Crystal & Space group & System & Theory & Remark & Result \\
\hline
half-Heusler RuTeZr & - & uniaxial strain ∥ [111]: +1.6% & hybrid DFT (HSE06) & - & calculated smallest direct gap 1.806 eV; elastic strain energy 2.801 meV/atom; uniaxial stress (tension positive) 2.826 GPa \\
Ga$_2$N$_3$ScZr$_6$ & C2/m & - & HSEsol & - & mean atomic volume 16 Å^3/atom \\
Zr2InC & R3m & - & DFT (r2SCAN) & - & mean atomic volume 18 Å^3/atom \\
Fe$_2$MnPt$_5$ & I4/mmm & - & PET-OMat-S (machine-learned potential) & not the ground state & polycrystalline shear modulus in the Voigt-Reuss-Hill approximation 79.61 GPa; Young's modulus E in the Hill approximation 211.4 GPa; C$_{11}$ 316.1 GPa; C$_{12}$ 106.0 GPa; C$_{13}$ 177.0 GPa; C$_{33}$ 299.3 GPa \\
ordered Ga$_{0.2}$Al$_{0.8}$P$_{0.4}$As$_{0.6}$ & I$\bar{4}$m2 & - & DFT (LDA) & - & calculated band-gap energy 1.4 eV \\
ordered In$_{0.75}$Ga$_{0.25}$Te$_{0.25}$Se$_{0.25}$S$_{0.5}$ & Pm & - & hybrid DFT (HSE06) & - & calculated band-gap energy 1.7 eV \\
Br$_2$ClIn$_2$K & I4/mmm & - & hybrid DFT (HSE06) & - & bulk elastic modulus 16 GPa \\
CNbZr$_2$ & Cmcm & biaxial ε$_∥$ = +1%, (010) plane & DFT (PBEsol) & without LO-TO splitting & top zone-centre optical mode 496 cm-1 \\